MoCl<sub>4</sub>* → MoCl<sub>3</sub>* + Cl* on Mo(110) precovered with 5.3 H/nm² (supercell area of 1.12 nm²) was studied in RPBE//rev-vdW-DF2 (remark: the barrier may be too low, as DFT didn't follow the whole path; any barrier to entering the layer is left out), where its apparent activation energy relative to the gas-phase reactant equals -3.22 eV.
Within rev-vdW-DF2//r²SCAN+rVV10, the reaction Ba(CH3)2* → Ba vacancy + Ba(CH3)2(g) at a top Ba atom (originally bonded to 7 F) on BaF<sub>2</sub>(111) (1.48 nm² supercell) (remark: not checked against measurements) is found to have an E<sub>des</sub> of the etch product of 4.93 eV.
missing O atom with N added, near the boundary of amorphous HfO<sub>2</sub> on amorphous SiO<sub>2</sub> (model 2) (at a depth of 1.0 Å in amorphous HfO<sub>2</sub> from interface 1) was studied in hybrid DFT (HSE06) (remark: one site in one model; this method missed its lab check), where its isotropic part of the 14N hyperfine tensor at the atom with the largest spin, charge state +2 equals 35.2 MHz.
Within DFT-LDA, a (110) superlattice of perovskite SrTiO3 and SrHfO3 (2 and 2 cation planes in turn, stress-free, space group Pc, pseudocubic axes a ≤ b, single domain at 0 K and fixed strain) (remark: the same calculation in r2SCAN+rVV10 missed its lab check; the cell is polar, so this may be a frozen ferroelectric's response; omits the quantum motion that keeps real SrTiO3 non-polar) is found to have a k value normal to the layers between fields of ±1 MV/cm of 61.0, a polarization change ΔP<sub>⊥</sub> under 1 MV/cm applied normal to the layers of 5.31 μC/cm2 and an energy storage density at 1 MV/cm perpendicular to the layers of 2.64 J/cm³.
Within DFT (r2SCAN), an O atom (bonded to 3 Ga; 2.43 Å from the defect) at an O vacancy holding two H (charge +2; as one H on metal and a hydroxyl; the missing O was bonded to 2 Ga and 2 Zn; nearest metals Ga at 1.9 Å, Zn at 1.9 Å, Ga at 2.4 Å, Zn at 2.5 Å and Zn at 3.3 Å) in Ga-Zn-O in the amorphous phase (Ga:Zn at. ratio 2:1) (remark: such values missed their lab check; a learned potential made the glass) is found to have a nuclear quadrupole coupling constant C_Q of ¹⁷O of 4.75 MHz and an electric-field-gradient (EFG) asymmetry η of 0.30.
Na incorporated on the Cu sublattice adjacent to Zn incorporated on the Cu sublattice in dicopper oxide (space group Pn-3m) (charge state +1) was studied in DFT (r2SCAN), where its average Bader charge of 2 Cu atoms 3.8 Å from the defect center equals 0.55 e, its average Bader charge of 2 Cu atoms 4.1 Å from the defect center equals 0.54 e, its net atomic charge from Bader analysis for one O atom 4.1 Å from the center of the defect equals -1.09 e, its net atomic charge from Bader analysis for one O atom 4.2 Å from the center of the defect equals -1.09 e and its net atomic charge from Bader analysis for one Cu atom 4.5 Å from the center of the defect equals 0.55 e.
Within r²SCAN with HSE06 band edges, interstitial As in ordered Sc<sub>0.125</sub>Al<sub>0.875</sub>N (space group Cm) (chemically ordered alloy) (remark: a lower state may be missing; the host's gap may be too narrow; not converged with the cell's size) is found to have a (0/−1) acceptor level above the valence band of 3.25 eV and a (0/−1) acceptor level below the conduction band of 2.10 eV.
A Ga atom (bonded to 4 O; 3.19 Å from the defect) at interstitial H (charge -1; as H on metal; nearest metals In at 1.8 Å, In at 2.0 Å, Ga at 3.2 Å, Zn at 3.3 Å and Ga at 3.5 Å) in a-InGaZnO (In:Ga:Zn = 3:1:1) was studied in HSE06 on r²SCAN geometries (remark: such values missed their lab check; a learned potential made the glass; usually not the lowest form at this charge), where its ⁷¹Ga NMR quadrupolar coupling parameter C_Q equals 16.3 MHz.
Within DFT (r2SCAN), an O atom (bonded to 3 In; 2.93 Å from the defect) at an O vacancy holding one H (charge +1; as H on metal; the missing O was bonded to 3 In and 1 Ga; nearest metals In at 2.1 Å, In at 2.1 Å, Ga at 2.4 Å, In at 2.6 Å and In at 3.6 Å) in In-Ga-O in the amorphous phase (In:Ga at. ratio 3:1) (remark: such values missed their lab check; a learned potential made the glass) is found to have a nuclear quadrupole coupling constant C_Q of ¹⁷O of 5.17 MHz and an electric-field-gradient (EFG) asymmetry η of 0.53.
Within DFT (PBEsol), P substituting for Mo at the coincidence interface of tetragonal MoSi2(110) with O-terminated α-quartz SiO2(0001) (one solute atom per 1.59 nm², matched at 9:7 surface cells, rotated by 19°, SiO2 strained by 4.4% and 4%) (remark: not checked against measurements; an idealized interface, with no sites tried inside the SiO2; the partner has distorted) is found to have an E<sub>seg</sub>,min (from a substitutional site in bulk MoSi<sub>2</sub>, negative if bound) of -6.32 eV.
An O atom (bonded to 1 In and 3 Zn; 3.23 Å from the defect) at an O vacancy with one H 2.3 Å away (charge -1; as H on metal; the missing O was bonded to 1 In and 3 Zn; the metals nearest to the vacant site are In at 1.9 Å, Zn at 2.0 Å, Zn at 2.2 Å, Zn at 2.2 Å and In at 3.0 Å) in In-Zn-O in the amorphous phase (In:Zn at. ratio 1:1) was studied in LAK on r²SCAN geometries (remark: such values missed their lab check; a learned potential made the glass; it may ionize in a larger cell; metals trap two of the electrons, and in HSE06 such forms are almost never as stable as charge +1), where its nuclear quadrupole coupling constant C_Q of ¹⁷O equals 2.38 MHz.
Within RPBE+D4, O diffusion along the coincidence interface of Mo(110) with two sheets of graphene (16:22 surface unit cell match, twist angle 6.2°, graphene strain -0.1% and -2.6%) (remark: the same calculation in r2SCAN missed its lab check; an idealized interface; its electronic state is unsure; its dispersion energy is unsure) is found to have a Q along [-111] (formation + migration) of 1.43 eV and a Q along [1-12] (formation + migration) of 1.43 eV.
The reaction Si-N + HBr → Si-Br + H-N of one molecule with one Si-N bond in amorphous Si<sub>40</sub>O<sub>40</sub>N<sub>18</sub>C<sub>10</sub>H<sub>14</sub> cell representing SiOCN with 11 at.% H (at one 1.78 Å bond picked as typical, with the attacked Si bonded to 1 O, 2 N and 1 C, and the leaving N to 3 Si at angles of 109° and 126° to the bond, with the molecule beside it, before it reacts) was studied in r²SCAN+rVV10 (remark: the glass is a bond-switching model), where its distance between the attacked Si and the leaving N equals 1.78 Å, its r(Si_attacked–Br_molecule) equals 6.41 Å, its Br–H distance (Br from the molecule, H the transferred atom) equals 1.52 Å and its distance d(N–H) between the leaving and transferred atoms equals 6.47 Å.
Within optB88-vdW//rev-vdW-DF2, SiH<sub>2</sub>Cl<sub>2</sub>(ads) → SiH<sub>2</sub>Cl(ads) + Cl(ads) on Si-terminated TaSi<sub>2</sub>(10-12), CH<sub>3</sub>-precovered at 7.9 nm⁻² (supercell area of 1.53 nm²) (remark: the same calculation in rev-vdW-DF2 missed its lab check on clean surfaces' barriers; the surface itself rearranges; the layer has a lower arrangement that the search missed; the layer rearranges into a higher form than its reference, and a lower one may exist; the barrier may be far too high, as the top wasn't joined to the reactant; no saddle, as the path falls straight to the products; further bonds break past the saddle) is found to have a peak energy of the proposed pathway relative to the adsorbed products at infinite separation of 3.20 eV.
the reaction Ru(CH2CHCH2)2* + O* → Ru(CH2CHCH2)* + CH2CHCH2O* on Ru(0001) was studied in rev-vdW-DF2 (remark: the saddle is only one stage's, and another may be higher; a lower path, on which other bonds change too, may exist; the barrier may be far too high, as the path may not begin at the reactant's lowest pose; DFT didn't follow the whole path), where its ruthenium-carbon distance in the activated complex (bond being broken) equals 3.17 Å, its C-O bond length in the transition state (forming bond) equals 1.95 Å, its absolute value of the transition-state imaginary frequency, frozen slab equals 463 cm-1, its total net Bader charge of the adsorbed species in the TS geometry equals -0.71 e and its E<sub>ZPE</sub>(TS) − E<sub>ZPE</sub>(IS) equals 0.06 eV.
Within r²SCAN+rVV10, the reaction As4(g) → As4* (adsorption of a growth species) on clean GaSb(110) surface (1.58 nm² supercell) (remark: not checked against measurements) is found to have an E<sub>ads</sub> (negative for exothermic adsorption) of -0.76 eV.
Within PBEsol ΔSCF on r²SCAN geometries, Ti incorporated on the Si sublattice adjacent to interstitial O in 4H-carborundum (4H polytype, charge 0, on the C site with 4 Si at 1.88 to 1.90 Å and the Si site with 4 C at 1.88 to 1.89 Å, atom: C with 1 O at 1.41 Å, 2 Si at 1.81 Å and 1 Ti at 2.04 Å, 1.4 Å from the defect) (remark: such values missed their lab check) is found to have a C 1s XPS chemical shift vs. the equivalent site in the defect-free crystal of 0.67 eV and a C 1s XPS chemical shift vs. the mean of all carbon sites in the defect-free crystal of 0.65 eV.
The band of the Si-O stretch of OH bonded to Si (3 modes per cell) at the reacting site before the step O-H* + HfCl4 → O-HfCl3* + HCl on Si(100)-(2×1) with coadsorbed OH and H (one pair per dimer, all OH along one edge of the dimer row) (1.2 nm² surface cell) was studied in DFT (PBEsol) (remark: not checked against measurements; rough, from few k-points), where its integrated IR absorption intensity per cell, summed over both in-plane polarisations equals 250 km/mol.
Within r²SCAN ΔSCF on r²SCAN+rVV10 geometries, a surface Ga atom (bonded to 3 O, and to As of the adsorbate; level with the adsorbate-free surface's top heavy atom; one of 2 alike) beside reacted AsH3 (split into AsH2 (on Ga) and H (on O)) on clean β-Ga<sub>2</sub>O<sub>3</sub>(010) surface (adsorbed at an areal density of 0.73/nm²) (remark: its lab check passed, but had no case like this; the surface is metastable, as it has a lower form; other products may be lower) is found to have a Ga 2p3/2 core-level shift with respect to the substrate line of -0.25 eV, an initial-state term of ΔE<sub>B</sub>(Ga 2p3/2) relative to the substrate line of 0.06 eV and a Ga 2p3/2 XPS shift due to final-state effects, measured from the substrate's own peak of -0.31 eV.
Within LAK on r²SCAN geometries, an O atom (bonded to 1 In, 1 Ga and 1 Zn; to 1 In, 1 Ga and 2 Zn without the defect; 2.45 Å from the defect) at an O vacancy (charge +2; the missing O was bonded to 2 In, 1 Ga and 1 Zn; nearest metals In at 2.3 Å, Zn at 2.5 Å, Ga at 2.8 Å, In at 2.8 Å and Ga at 3.0 Å) in a-InGaZnO (In:Ga:Zn = 1:1:2) (remark: such values missed their lab check; a learned potential made the glass) is found to have a nuclear quadrupole coupling constant C_Q of ¹⁷O of 4.63 MHz.
A free-standing [110] nanowire (d = 0.48 nm) of ditungsten nitride (space group I4<sub>1</sub>/amd) (modeled as a periodic W<sub>6</sub>N<sub>3</sub> cell of 9 atoms) was studied in DFT (r2SCAN) (remark: partly reconstructed from the ideal cut; magnetic here, unlike the bulk, perhaps spuriously), where its average bond length change upon relaxation from the ideal cut equals -0.2 % and its maximum internuclear distance across the wire equals 3.4 Å.
Within harmonic transition-state theory on rev-vdW-DF2, the reaction Ti(N(CH3)2)2Cl2* → Ti(N(CH3)2)Cl2* + N(CH3)2* on Al-terminated γ-TiAl(110) precovered with 6.6 H per nm² (supercell area of 1.37 nm²) (remark: this method missed its lab check on clean surfaces' barriers; the layer rearranges into a lower form than its reference; counts from the reactant's rearranged layer; may be too fast, as any rise to the separated fragments isn't counted) is found to have a log10 k<sub>f</sub>(200 °C) in s⁻¹ of 5.3, a log10 k<sub>f</sub>(300 °C) in s⁻¹ of 6.8 and a log10 k<sub>f</sub>(400 °C) in s⁻¹ of 7.8.
Within r²SCAN+rVV10, wurtzite AlN with Mg on 8.33% of the cation sites and Zr on 8.33% of the cation sites ((0001) film at +1% biaxial strain, one quasi-random Al40Mg4Zr4N48 cell, uniform polarization reversal through the layered hexagonal structure) (remark: this method missed its lab check; real films switch at far lower fields) is found to have an intrinsic E<sub>c</sub> from the steepest slope of the path (forward) of 25.1 MV/cm and an E<sub>c</sub>,int from the path's maximum slope, backward direction of 24.5 MV/cm.
Within hybrid DFT (HSE06), Mg on C's site next to a vacancy of C in C (space group Fd-3m) (net spin 3 μB at charge -1 and 2 μB at charge -2) (remark: the spin is unsure) is found to have a (−1/−2) double acceptor level above the valence band of 3.08 eV and a (−1/−2) double acceptor level below the conduction band of 2.22 eV.